Computed values

We ran HSE06 on ZrGeO4 (space group I41/a) (+1.6% biaxial strain in the (100) plane, other dimensions held) and found that its mean distance to the nearest neighbour is 1.840 Å, its shortest distance from O to its first shell of neighbours is 1.779 Å and its longest distance from O to its first shell of neighbours is 1.780 Å.
We ran PET-OMAD-S+D3(BJ) (machine-learned potential) on YInAl2N4 (space group I-4) (+4.5% biaxial strain in the (001) plane) and found that its volume is 12.9 Å³ per atom.